Calculated properties

Task: estimate the LAK on r2SCAN geometries result for an In atom (bonded to 5 O; 2.62 Å from the defect) at an O vacancy holding two H (charge +2; as one H on metal and a hydroxyl; the missing O was bonded to 3 In; nearest metals In at 2.1 Å, In at 2.5 Å, Zn at 2.8 Å, In at 2.9 Å and Zn at 3.4 Å) in amorphous mixed oxide of indium, gallium and zinc in the atomic proportions 4:2:3 (remark: such values missed their lab check, which had only other elements; a learned potential made the glass).
Answer: ¹¹⁵In C_Q 237 MHz